Calculated properties

compound, symmetry, system, method, remark, result, observed
RuNi2Si6, Immm, "(001) surface, 11.7 Å film", PBE, -, specific surface energy 1.6 J/m^2, -
PbGeO2, No. 7, -, rev-vdW-DF2, -, unit-cell parameter a 4.973 Å; lattice constant b 5.520 Å; unit-cell edge length c 5.179 Å; mass per unit volume 7.291 g/cc; average nearest-neighbor distance 2.004 Å; β angle of the conventional unit cell 92.59 deg, -
zinc-blende GaSb, F-43m, "Se substituting for Sb, 1 in 16", PBE, -, unit-cell parameter a 6.211 Å; mean distance between the dopant and its 4 nearest neighbours 2.658 Å; change in average atomic volume -0.027 %, -
sinoite (disilicon dinitride oxide), -, -, LDA, -, computed VBM–CBM gap 4.9 eV, -
intermetallic TaNb(010), No. 65, 9.3 Å thick layer, PBEsol, -, average nearest-neighbor distance 2.751 Å; film thickness measured between the outermost atomic centers 6.767 Å; min. internuclear distance 2.749 Å, -
β-silicon nitride(0001), -, 4.3 Å thick layer, HSE06@PBE, -, computed VBM–CBM gap 2.7 eV, bulk Si3N4 (amorphous): band gap 5.0 eV (stoichiometric)
calcium manganese oxide CaMn2O4, No. 15, "neutral point defect Mn_Ca, relative to the pure elements, supercell of 28 atoms", PBE, -, E_form 4.3 eV, -
intermetallic Hf4PdCd, No. 12, -, PBE, -, min. internuclear distance 2.943 Å, -
CuYOS(11-20), No. 160, 9.5 Å thick layer, WC, -, E_vac − E_CBM 2.5 eV, -
Mg4SeTe3, No. 156, -, PBEsol, doubtful: it includes the strain energy of another functional's geometry, E_form -0.9 eV/atom, -
BaSrHfSnO6, No. 82, -, PBEsol, -, V/N 14 A^3/atom, -
W3MoSe6Te2, No. 156, "point defect Sb_Te (site 2 of 2), 1/8 substitution", r2SCAN+rVV10, "doubtful: the moment doesn't fit the electron count, so bands are partly filled on this k-mesh", net spin magnetic moment per cell 0.500 Bohr magnetons; maximum local spin moment 0.060 Bohr magnetons, -
Mo5Si3, P63/mcm, -, PBE, -, unit-cell parameter a 7.298 Å; unit-cell edge length c 5.072 Å, "a = 7.28 Å (Mn5Si3 type, carbon-stabilised)"
beta-potassium carbonate, No. 15, "neutral point defect Cu_i, simulation box of 36 atoms", r2SCAN+D4, -, net spin magnetic moment per cell 1 Bohr magnetons, -
GeSe2, P-3m1, "sheet, 3 layers", PBE+D3(BJ), -, energy of cleavage 0.4 J/m^2, -
tungsten molybdenum sulfide WMo2S6, -, two-dimensional (2D) nanosheet, LDA, -, E_vac − E_CBM 4.3 eV, -